clean InP(111)A-(2×2) surface, reaction H2S(g) → SH* + H* (dissociative adsorption; SH goes to the In atom and H to the P atom) at two bonded surface atoms (bare In and bare P), surface supercell of 1.80 nm² by r2SCAN+rVV10 → TS distance between the S and In atoms that become bonded 2.66 Å, TS distance between the H and P atoms that become bonded 1.65 Å, TS bond length of the S–H bond that is cleaved 1.77 Å, minimum possible magnitude of the imaginary frequency at the saddle point 738 cm⁻¹